First-principles data

compound  space group  system  theory  result
In2PtRhBa  P4/nmm, No. 129  -  PBEsol+DMFT  maximum PM-phase persistent d-shell moment 0.021 μB; max. instantaneous d moment 1.100 μB; quasiparticle mass renormalization 1.026
Mn3LiS4F2  P-3m1, No. 164  Ge substituting for Mn (Ge_Mn) (next to 3 F and 3 S), 1/9 substitution  PBEsol+DMFT  maximum PM-phase persistent d-shell moment 4.648 μB; max. instantaneous d moment 4.683 μB